1. tetragonal ZnTe₄Cl₄ (I-4): an independent-particle absorption spectrum (r²SCAN+D4, shifted to HSE06's gap) (remark: by direct transitions alone, 0.64 eV above the indirect gap) threshold energy hν for an absorption coefficient of 1 per micron 1.82 eV
2. orthorhombic Na₂Te₃ (Immm): r²SCAN+rVV10 with independent particles and HSE06's gap, where absorption reaches 1 per μm (remark: by direct transitions alone, 1.06 eV above the indirect gap) threshold energy hν for an absorption coefficient of 1 per micron 1.54 eV